Computed values

NaUI6 (No. 5) was studied in r²SCAN+U, where its shear modulus G equals 3.6 GPa, its Young's modulus equals 9.2 GPa, its Poisson's ratio equals 0.28, its D_calc equals 4.67 g/cm^3, its B equals 6.6 GPa and its Ranganathan–Ostoja-Starzewski anisotropy index equals 0.50.
Within r2SCAN meta-GGA, Na2ZrF6 (No. 14) is found to have a mh* along b of 3.9 m₀ and a hole effective mass along the a axis of 4.1 m₀.
ordered Cu2In0.5Ga0.5 (No. 12) was studied in r2SCAN meta-GGA, where its width of the photon-energy range with hyperbolic dispersion equals 0.00 eV and its average interband dielectric loss factor ε″ over the 800–2500 nm band equals 29.
Within r2SCAN meta-GGA, Ti2IrB2 (P4/mbm) is found to have a mean atoms-in-molecules (AIM) basin volume for Ti of 8.5 Å³, a mean atoms-in-molecules (AIM) basin volume for Ir of 18.5 Å³ and a mean atoms-in-molecules (AIM) basin volume for B of 9.9 Å³.
Within r²SCAN+rVV10, BaCuAgSb2 (P4/nmm) is found to have a reflectivity (450 nm) of 44 %, a reflectivity (550 nm) of 37 %, a reflectivity (633 nm) of 35 % and a reflectivity (650 nm) of 34 %.
Within r²SCAN+rVV10, C13H18N2O3Sn (No. 2) is found to have a mean net atomic charge of N from Bader analysis of -0.91 e, a mean net atomic charge of H from Bader analysis of 0.04 e, a mean net atomic charge of Sn from Bader analysis of 1.99 e, a mean net atomic charge of C from Bader analysis of 0.22 e and a mean net atomic charge of O from Bader analysis of -1.24 e.
Sc6IrSe2 (No. 189) was studied in r2SCAN meta-GGA, where its real permittivity ε′ at 633 nm equals -5.5 and its absorptive part ε2 of the complex permittivity for 633 nm light equals 16.
Within r2SCAN meta-GGA, Hf5MnRh4 (No. 123) is found to have a per-atom electron population of the occupied Hf(5d) states of 2.9, a Hf 5d-band center vs. EF (occupied states) of -3.09 eV, a per-atom electron population of the occupied Mn(3d) states of 6.0, a Mn 3d-band center vs. EF (occupied states) of -1.46 eV, a per-atom electron population of the occupied Rh(4d) states of 8.3 and a Rh 4d-band center vs. EF (occupied states) of -3.50 eV.
ScTa2(P2O7)3 (No. 14) was studied in r2SCAN meta-GGA, where its per-atom electron population of the occupied Sc(3d) states equals 1.1, its Sc 3d-band center vs. EF (occupied states) equals -7.45 eV, its per-atom electron population of the occupied Ta(5d) states equals 2.2, its Ta 5d-band center vs. EF (occupied states) equals -7.32 eV, its per-atom electron population of the occupied P(3p) states equals 0.9 and its P 3p-band center vs. EF (occupied states) equals -9.20 eV.
Ta3Cr3N (No. 227) was studied in r2SCAN meta-GGA, where its nearest-neighbour bond length d(Ta–N) equals 2.16 Å and its Cr–Cr nearest-neighbor distance equals 2.44 Å.
VFeBeAl (F-43m) was studied in HSE06 hybrid DFT, where its calculated min. direct gap equals 1.00 eV and its calculated band gap including spin-orbit coupling equals 0.72 eV.
Na3Mn2CrTe6 (No. 12) was studied in r²SCAN+rVV10, where its per-atom electron population of the occupied Mn(3d) states equals 5.4, its Mn 3d-band center vs. EF (occupied states) equals -3.50 eV, its per-atom electron population of the occupied Cr(3d) states equals 4.8, its Cr 3d-band center vs. EF (occupied states) equals -2.27 eV, its per-atom electron population of the occupied Te(5s) states equals 1.8 and its Te 5s-band center vs. EF (occupied states) equals -11.04 eV.
Within r²SCAN+rVV10, CdIn2Po4 (No. 82) is found to have a mh (∥ ab) of 0.36 m₀ and an effective mass of holes in the c direction of 0.47 m₀.
C10H8MnO6 (No. 15) was studied in HSE06 hybrid DFT, where its calculated min. direct gap equals 3.36 eV.
Within r2SCAN meta-GGA, BaPt3AuGa (P-6m2) is found to have an absorption cross section per particle volume (C_abs/V) for a small sphere immersed in water, 400 to 700 nm of 20 μm²/μm³ and an absorption cross section per particle volume (C_abs/V) for a small sphere immersed in water, 700 to 1350 nm of 4.8 μm²/μm³.
Within r2SCAN meta-GGA, DyAgSn (No. 186) is found to have an average volume per atom of 24 Å³ per atom.